formula & symmetry & system & method & remark & surface energy [J/m2] \\
\hline
InAl2P2As & P3m1 & (11-20) surface, 6.0 Å film & DFT-LDA & doubtful: it includes the strain energy of another functional's geometry & 1.0 \\
ZrSiC2 & P3m1 & (11-20) surface, 5.0 Å film & DFT (PBEsol) & - & 1.8 \\